{"formula": "RuP3O9", "sg": "P-1", "case": "(01-1) surface, terminated by O over P, from the bulk band edges", "xc": "HSE06 hybrid DFT", "electron affinity [eV]": 6.1}
{"formula": "La2CuS4", "sg": "P2_1/c", "case": "(11-1) surface, terminated by S over Cu (out of CuS), S (out of CuS), S, La, S, La and S, from the bulk band edges", "xc": "HSE06 hybrid DFT", "electron affinity [eV]": 2.9}
{"formula": "ordered In0.5Al0.5P", "sg": "I-42d", "case": "(001) surface, terminated by a half-occupied layer of InAl over 2 P, from the bulk band edges", "xc": "HSE06 hybrid DFT", "electron affinity [eV]": 3.0}
{"formula": "Cu2MgIn2S5", "sg": "Cm", "case": "(312) surface, terminated by Cu2MgIn2S5 over Cu2MgIn2S5, from the bulk band edges", "xc": "HSE06 hybrid DFT", "electron affinity [eV]": 4.5}
{"formula": "Mg2Cd2Te3Se", "sg": "C2", "case": "(101) surface, ending in Mg2Cd2Te3Se over Mg2Cd2Te3Se, from the bulk band edges", "xc": "HSE06 hybrid DFT", "electron affinity [eV]": 3.8}
{"formula": "KCu2(SO4)2(OH)2", "sg": "C2/m", "case": "(20-1) surface, terminated by O over SO and H, from the bulk band edges", "xc": "r2SCAN meta-GGA", "electron affinity [eV]": 7.6}
{"formula": "SrAg2SnSe3S", "sg": "P1", "case": "(1-11) surface, terminated by SeS over SrAg2Sn, from the bulk band edges", "xc": "r2SCAN+rVV10", "electron affinity [eV]": 4.7}
{"formula": "cubic lead difluoride", "case": "(110) surface, terminated by PbF2 over PbF2, from the bulk band edges", "xc": "r2SCAN meta-GGA", "electron affinity [eV]": 1.6}
{"formula": "Mg3CdSe4", "sg": "P-43m", "case": "(100) surface, ending in half a plane of Mg over 2 Se, from the bulk band edges", "xc": "HSE06 hybrid DFT", "electron affinity [eV]": 3.1}
{"formula": "Ba2CaPd3O6", "sg": "Fmmm", "case": "(010) surface, terminated by a half-occupied layer of Ba over Ba, from the bulk band edges", "xc": "r2SCAN meta-GGA", "electron affinity [eV]": 0.2}
{"formula": "Bi2O2(TeO3)", "sg": "Aem2", "case": "(120) surface, ending in Te over BiO, from the bulk band edges", "xc": "HSE06 hybrid DFT", "electron affinity [eV]": 2.5}
{"formula": "Sr3Hf2O7", "sg": "Ccce", "case": "(001) surface, ending in 2 O over Sr3Hf2O3, from the bulk band edges", "xc": "HSE06 hybrid DFT", "electron affinity [eV]": 1.0}
{"formula": "CuPt-ordered In0.5Ga0.5As", "case": "(01-18) surface, terminated by As over InGaAs, from the bulk band edges", "xc": "HSE06 hybrid DFT", "electron affinity [eV]": 4.7}
{"formula": "MgRhF6", "sg": "R-3", "case": "(0001) surface, terminated by a half-occupied layer of Mg over 3 F, from the bulk band edges", "xc": "r2SCAN meta-GGA", "electron affinity [eV]": 8.4}
{"formula": "scandium orthoaluminate perovskite", "sg": "Pnma", "case": "(121) surface, terminated by O over 2 O, O and O, from the bulk band edges", "xc": "HSE06 hybrid DFT", "electron affinity [eV]": 1.8}
{"formula": "CuAlTeSe", "sg": "Cc", "case": "(010) surface, terminated by Cu over AlTeSe, from the bulk band edges", "xc": "HSE06 hybrid DFT", "electron affinity [eV]": 3.6}
{"formula": "double perovskite Ca2CrSbO6", "case": "(001) surface, terminated by 2 O over CrSb, from the bulk band edges", "xc": "r2SCAN+U", "electron affinity [eV]": 3.3}
{"formula": "rubidium iron diphosphate (RbFeP2O7)", "sg": "P2_1/c", "case": "(001) surface, terminated by a half-occupied layer of O over a half-occupied layer of O and Rb, from the bulk band edges", "xc": "r2SCAN+U", "electron affinity [eV]": 4.9}
{"formula": "In2IrO6", "sg": "P4_2/mnm", "case": "(101) surface, terminated by InO over O, from the bulk band edges", "xc": "r2SCAN meta-GGA", "electron affinity [eV]": 5.6}
{"formula": "MnNb3O6", "sg": "C2/m", "case": "(11-1) surface, ending in 2 O over O, from the bulk band edges", "xc": "r2SCAN meta-GGA", "electron affinity [eV]": 3.5}
{"formula": "La3VO5(OH)3", "sg": "P2_1/m", "case": "(001) surface, terminated by 2 O over OH3, from the bulk band edges", "xc": "r2SCAN+U", "electron affinity [eV]": 1.8}
{"formula": "dicalcium germanide (Ca2Ge)", "sg": "Pnma", "case": "(100) surface, terminated by Ca over Ca, from the bulk band edges", "xc": "HSE06 hybrid DFT", "electron affinity [eV]": 1.7}
{"formula": "Co2ScSnO6", "sg": "R3", "case": "(11-20) surface, terminated by 2 O over O, from the bulk band edges", "xc": "r2SCAN+U", "electron affinity [eV]": 4.5}
{"formula": "layered perovskite KLaTiO4", "case": "(001) surface, terminated by K over O, from the bulk band edges", "xc": "r2SCAN meta-GGA", "electron affinity [eV]": 1.1}